Calculated properties

- a-SiO<sub>2</sub> surface at a coverage of 4.1 OH/nm², band of the O-H stretch of weakly hydrogen-bonded OH bonded to Si (one mode per cell) at the reacting site before the step O-H* + O-Ru(C5H5)* → (O)2Ru* + CpH (earlier: RuCp2 binds at O-H and loses Cp as CpH), 1.5 nm² cell: DFT-PBEsol (remark: not checked against measurements; one small patch, and a learned potential made the glass) infrared band strength per cell for out-of-plane polarisation 0.0 km/mol